Simulation summary

first intermediate in the aqueous cleavage of the Si-N bond of Si(OH)2F-NHSiH3 (a cluster model of silicon nitride) by F⁻, 3 further explicit waters, etchant at 1 mol/L, associative path; at this point: adduct by B3LYP-D4/C-PCM -> length of the Si–N bond to the leaving group 1.729 Å
first intermediate in the aqueous cleavage of the Si-N bond of Si(NH2)3-NH2 (a cluster model of silicon nitride) by two HF, 3 further explicit waters, etchant at 1 mol/L, its parts already together, associative path; at this point: adduct by B3LYP-D4/C-PCM -> length of the Si–N bond to the leaving group 2.009 Å, Si–F distance to the incoming group 1.746 Å, angle between the newly formed bond and the leaving-group bond 179 deg
the second transition state in the aqueous cleavage of the Si-N bond of Si(NHSiH3)2F-NHSiH3 (a cluster model of silicon nitride) by H2SO4, 3 further explicit waters, etchant at 1 mol/L, its parts already together, associative path; at this point: Si-N breaks by B3LYP-D4/C-PCM -> length of the Si–N bond to the leaving group 2.918 Å, absolute value of the imaginary frequency 38 1/cm
first transition state in the aqueous cleavage of the Si-N bond of Si(OH)3-N(SiH3)2 (a cluster model of silicon nitride) by F⁻, 3 further explicit waters, etchant at 1 mol/L, associative path; at this point: Si-F forms by B3LYP-D4/C-PCM -> length of the Si–N bond to the leaving group 1.738 Å, absolute value of the imaginary frequency 126 1/cm, length of the partially formed Si-F bond 2.133 Å, forming bond–leaving group bond angle 83 deg
intermediate 2 of the SiF3-NH2 + H3PO4 reaction (Si–N cleavage, aqueous, silicon nitride cluster model), 3 further explicit waters, etchant at 1 mol/L, associative path; at this point: adduct by B3LYP-D4/C-PCM -> length of the Si–N bond to the leaving group 1.912 Å, Si–O distance to the incoming group 1.665 Å, angle between the newly formed bond and the leaving-group bond 87 deg
first intermediate in the aqueous cleavage of the Si-N bond of Si(NHSiH3)3-NH2 (a cluster model of silicon nitride) by HO2⁻ (keeping its O-O bond), 3 further explicit waters, etchant at 1 mol/L, associative path; at this point: adduct by B3LYP-D4/C-PCM -> length of the Si–N bond to the leaving group 1.780 Å, Si–O distance to the incoming group 1.883 Å, angle between the newly formed bond and the leaving-group bond 86 deg
gaseous Si(NHMe)(OMe)3 by PBE0-D3(BJ) -> distance from the central Si to the ligand N atom 1.693 Å, distance from the central Si to the ligand O atom 1.627 Å, central Si atomic charge from intrinsic atomic orbitals 1.75 e, net atomic charge of the central silicon atom by Bader partitioning 3.25 e
fifth transition state in the aqueous cleavage of the Si-N bond of Si(NH2)2(OH)-NHSiH3 (a cluster model of silicon nitride) by water (helped by F⁻), 3 further explicit waters, etchant at 1 mol/L, associative path; at this point: Si-N breaks by B3LYP-D4/C-PCM -> length of the Si–N bond to the leaving group 2.397 Å, absolute value of the imaginary frequency 161 1/cm
the fourth intermediate in the aqueous cleavage of the Si-N bond of SiF3-NHSiH3 (a cluster model of silicon nitride) by F⁻ with NH4⁺, 3 further explicit waters, etchant at 1 mol/L, its parts already together, associative path; at this point: adduct by B3LYP-D4/C-PCM -> length of the Si–N bond to the leaving group 1.994 Å, Si–O distance to the incoming group 1.744 Å, angle between the newly formed bond and the leaving-group bond 89 deg
reactant complex of the gas-phase ligand exchange Cu(Me-amd) + SiH2Cl2 → CuCl + SiH2ClN(C(CH3)(NCH3))(CH3), singlet; Me-amd: N,N'-dimethylacetamidinate by ωB97X-D3(BJ) -> r(Si–N) for the bond made in the reaction 3.53 Å, MBO of the Si–N bond that forms in the reaction 0.06
[HN(CH3)2···cyclo-(OSiH2OSiH2OSiH2)]‡ transition state on the gas-phase pathway to CH3N(CH3)SiH2OSiH2OSiH2OH, singlet path; second reactant: a molecular model of a siloxane ring of three Si; surface modeled: silica by ωB97X-D3(BJ) -> r_Si–N (forming bond) 1.84 Å, Mayer bond order of the forming Si-N bond 0.81
transition state 3 for aqueous-phase rupture of the Si–N bond by H3PO4 in a Si(NHSiH3)2(OH)-NHSiH3 cluster representing silicon nitride, 3 further explicit waters, etchant at 1 mol/L, associative path; at this point: Si-N breaks by B3LYP-D4/C-PCM -> length of the Si–N bond to the leaving group 2.614 Å, absolute value of the imaginary frequency 98 1/cm